DFT results

PBEsol run on tetragonal NbAu4(110) (#87), thickness t = 13.5 Å finished: E_vac − E_F = 5.20 eV
PBEsol run on monoclinic Ag2HgGeSe3Te (#8), Cd at the Ag position, substitution level 1/8 finished: theoretical highest occupied to lowest unoccupied eigenvalue gap = 0.000 eV
r2SCAN run on tetragonal Zr2Ir3PtSi4 (#115), neutral antisite Ir on the Zr sublattice, 40-atom supercell, elemental reference states finished: ΔE_f = 3.93 eV
r²SCAN+rVV10 run on Ta2VO6 (P-31m), neutral H interstitial, 27-atom cell, from the pure elements (remark: doubtful: it includes the strain energy of another functional's geometry) finished: ΔE_f = 0.84 eV
HISS+SOC run on orthorhombic Cs2AgNbS4(010) (#70), thickness t = 17.6 Å finished: electron affinity (EA) = 2.62 eV
r2SCAN run on tetragonal LaAu2GaSn(100) (#129), thickness t = 9.1 Å finished: density of states N(E) averaged over approximately E_F ± 0.2 eV = 0.572 states/eV per atom
PBEsol run on Y3Rh9Sn3Si2 (P-62m) finished: density of states N(E) averaged over approximately E_F ± 0.4 eV = 0.291 states/eV per atom
HSE06 run on ScAl2B3N6 (P31m) (remark: doubtful: it includes the strain energy of another functional's geometry) finished: enthalpy of mixing ΔH_mix from the P3m1 end members AlBN2 and ScBN2 = 8.498 meV atom⁻¹
PBEsol run on tetragonal VCo2Ga3(110) (#123), thickness t = 3.9 Å finished: mean nearest-neighbour distance = 2.440 Å, separation of the film's two opposite outermost atomic planes = 2.286 Å, min. internuclear distance = 2.430 Å
rMS-RPBEl run on cubic RuCoAl (#216), neutral antisite Al on the Ru sublattice, 24-atom supercell, elemental reference states (remark: doubtful: it includes the strain energy of another functional's geometry) finished: ΔE_f = 0.62 eV
PBEsol run on Ba2CrO3F (P4/nmm), (100) surface, 7.9 Å film finished: highest spin magnetic moment among all atomic sites = 2.334 μ_B
HSE06 run on tetragonal Cs3PdH5 (#127), neutral H vacancy (6-fold site), calculated in a cell of 36 atoms finished: theoretical largest E_g near the Fermi energy = 2.634 eV, theoretical highest occupied to lowest unoccupied eigenvalue gap = 0.449 eV, cell spin magnetic moment = 1 μ_B, highest spin magnetic moment among all atomic sites = 0.025 μ_B